DFT results

Cu2ZnSiS2Te2 (Fmm2); M06-SX; hole mass (harmonic mean over directions) 0.399 m_e
La2GeI2 (R-3m); r²SCAN+D3(BJ) (remark: doubtful); hole mass (harmonic mean over directions) 0.597 m_e
Pb4SSe2Te (R3m); optPBE-vdW (remark: doubtful); hole mass (harmonic mean over directions) 0.134 m_e
Bi2SeO6 (Ccce); PBEsol (remark: doubtful); hole mass (harmonic mean over directions) 1.569 m_e